We ran PBEsol on Sn3Si4Ge7 (R3m) (R3m order with 29% unlike pairs) and found that its enthalpy of formation is 0.08 eV per atom. We ran r²SCAN on Ir4GeSi (P-6m2) (remark: doubtful: it includes the strain energy of another functional's geometry) and found that its enthalpy of formation is -0.13 eV per atom. When Li2Pd7Pt7 (C2) is calculated with PET-OMat-S (machine-learned potential), the enthalpy of formation is -0.23 eV per atom. We ran optB88-vdW on Hf3N6Ti2Zr (C2/m) and found that its enthalpy of formation is -2.07 eV per atom. We ran PET-MAD-S 1.6+D3(BJ) (machine-learned potential) on ClHgI (P-4m2) and found that its enthalpy of formation is -0.67 eV per atom. When CSi7Sn2 (P1) is calculated with PBEsol (remark: doubtful: it relaxed to a cell whose proportions differ from the given one's by over 8%), the enthalpy of formation is 0.23 eV per atom. We ran PBE on Pt6Ge2Si (P-6) and found that its enthalpy of formation is -0.43 eV per atom. When AgLa2Sb4Zn (P-4m2) is calculated with PBE, the enthalpy of formation is -0.73 eV per atom. When InAlSb2 (F-43m) is calculated with PBE+D3(BJ), the enthalpy of formation is -0.06 eV per atom. We ran LAK on AgAuCl2 (R-3m) (remark: doubtful: it includes the strain energy of another functional's geometry) and found that its enthalpy of formation is -0.42 eV per atom. When MoTi (Cmmm) is calculated with PBEsol (remark: doubtful: it includes the strain energy of another functional's geometry), the enthalpy of formation is -0.08 eV per atom. We ran PBE on N8Si3Zr3 (R3) and found that its enthalpy of formation is -1.05 eV per atom. We ran PBE on AgCoGaSb (Pmn21) and found that its enthalpy of formation is 0.07 eV per atom. We ran PBEsol on CrO12ReW2 (Imm2) and found that its enthalpy of formation is -1.86 eV per atom. We ran revTPSS on K2BiNbO6 (Pmm2) (remark: doubtful: it includes the strain energy of another functional's geometry) and found that its enthalpy of formation is -1.79 eV per atom. When BaHf3O9Sr2 (P4/mmm) is calculated with PBEsol, the enthalpy of formation is -3.48 eV per atom.